Within revPBE0, InB₃P₂Sb₂ (C2) is found to have a calculated Eg of 1.22 eV.